Computed values

At the r2SCAN level, Mg4VO5 [R-3m] shows a largest atom-resolved magnetic moment of 2.09 Bohr magnetons, a net magnetization of 0.00 T and an energy gain of the FM state over the most stable alternative spin configuration of -368 meV per magnetic atom.